Simulation summary

Q: What does DFT-LDA give for a sheet of MoWO6 (remark: doubtful)?
A: The E_vac − E_VBM is 9.0 eV.

Q: What does HSE give for tetragonal SiTe2 (I4/mcm, No. 140) (P = 3 GPa)?
A: The theoretical E_gap is 0.0 eV.

Task: estimate the r²SCAN result for tetragonal Cu2Nb (I4/mmm, No. 139) (using the MoCu2 cell parameters).
Answer: average nearest-neighbor distance 2.511 Å and mean Nb-site bond distance (CN = 12) 2.691 Å

Task: estimate the HSE result for Sc6Sn2As (P-62m).
Answer: formation enthalpy -0.8 eV per atom